Simulation summary

At the DFT (r2SCAN) level, CsGeF3 (R3m, no. 160) (remark: without LO-TO splitting) shows a top optical phonon of 486 cm⁻¹. At the DFT (r2SCAN) level, Be3Na2O4 (R32, no. 155) (remark: without LO-TO splitting) shows a top optical phonon of 1028 cm⁻¹. At the r2SCAN+rVV10 level, In3Te4Cl (Cm, no. 8) (remark: without LO-TO splitting) shows a top optical phonon of 324 cm⁻¹. According to r2SCAN+rVV10, Cs2NaBiBr6 (I4/m) (remark: without LO-TO splitting) has a top optical phonon of 176 cm⁻¹. At the DFT (r2SCAN) level, LiBH4 (P213) (remark: without LO-TO splitting) shows a top optical phonon of 2486 cm⁻¹. According to DFT (r2SCAN), NiSi3P4 (P-43m, no. 215) (remark: without LO-TO splitting) has a top optical phonon of 505 cm⁻¹. At the DFT (r2SCAN) level, double perovskite YBa2SbO6 (Fm-3m, no. 225) (remark: without LO-TO splitting) shows a top optical phonon of 760 cm⁻¹. According to DFT (r2SCAN), MgThO3 (Pnma) (remark: without LO-TO splitting) has a top optical phonon of 591 cm⁻¹. At the DFT (r2SCAN) level, NbSbO4 (Pna21) (remark: without LO-TO splitting) shows a top optical phonon of 899 cm⁻¹. At the DFT (r2SCAN) level, Ti8Nd6O25 (P-1, no. 2) (remark: without LO-TO splitting) shows a top optical phonon of 1036 cm⁻¹. According to DFT (r2SCAN), monoclinic NbAlO4 (C2/m, no. 12) (remark: without LO-TO splitting) has a top optical phonon of 934 cm⁻¹. At the DFT (r2SCAN) level, Na3TeF (P63/mmc, no. 194) (remark: without LO-TO splitting) shows a top optical phonon of 322 cm⁻¹. At the DFT (r2SCAN) level, TlCN (R3m, no. 160) (remark: without LO-TO splitting) shows a top optical phonon of 2106 cm⁻¹. According to r2SCAN+rVV10, ZrBa2SeS3 (Immm, no. 71) (remark: without LO-TO splitting) has a top optical phonon of 349 cm⁻¹. According to r2SCAN+rVV10, AlNaSiTe4 (I222, no. 23) (remark: without LO-TO splitting) has a top optical phonon of 381 cm⁻¹. According to DFT (r2SCAN), Li2SiS3 (Cmc21) (remark: without LO-TO splitting) has a top optical phonon of 593 cm⁻¹. At the DFT (r2SCAN) level, Mg2NaRbF6 (P4mm, no. 99) (remark: without LO-TO splitting) shows a top optical phonon of 482 cm⁻¹. At the DFT (r2SCAN) level, Ba5O6 (Cm, no. 8) (remark: without LO-TO splitting) shows a top optical phonon of 934 cm⁻¹. According to r2SCAN+rVV10, MgP2O6 (P43212, no. 96) (remark: without LO-TO splitting) has a top optical phonon of 1261 cm⁻¹. According to DFT (r2SCAN), AlMg2Na5F12 (R3, no. 146) (remark: without LO-TO splitting) has a top optical phonon of 644 cm⁻¹. According to DFT (r2SCAN), Sc16O21 (P-1, no. 2) (remark: without LO-TO splitting) has a top optical phonon of 664 cm⁻¹. According to DFT (r2SCAN), Al2Ca5Sb6 (Pbam, no. 55) (remark: without LO-TO splitting) has a top optical phonon of 312 cm⁻¹. According to DFT (r2SCAN), ScBiO3 (R3m, no. 160) (remark: without LO-TO splitting) has a top optical phonon of 617 cm⁻¹. At the r2SCAN+rVV10 level, TlAsSe2 (R-3m) (remark: without LO-TO splitting) shows a top optical phonon of 193 cm⁻¹. According to DFT (r2SCAN), CaNbO3(OH) (P21) (remark: without LO-TO splitting) has a top optical phonon of 3450 cm⁻¹. At the DFT (r2SCAN) level, KClO2 (Cmcm, no. 63) (remark: without LO-TO splitting) shows a top optical phonon of 827 cm⁻¹. At the r2SCAN+rVV10 level, NbLi2OCl4 (C2/m, no. 12) (remark: without LO-TO splitting) shows a top optical phonon of 407 cm⁻¹. According to DFT (PBE), ZnAgScAsP (P3m1, no. 156) (remark: without LO-TO splitting) has a top optical phonon of 267 cm⁻¹. According to DFT (r2SCAN), cryolite-type ScNa3F6 (remark: without LO-TO splitting) has a top optical phonon of 517 cm⁻¹. At the DFT (r2SCAN) level, LiAsO2 (Iba2) (remark: without LO-TO splitting) shows a top optical phonon of 843 cm⁻¹. According to r2SCAN+rVV10, CaNaSb (P-62m, no. 189) (remark: without LO-TO splitting) has a top optical phonon of 228 cm⁻¹. According to DFT (r2SCAN), UBaNa2OS4 (P4/m, no. 83) (remark: without LO-TO splitting) has a top optical phonon of 478 cm⁻¹.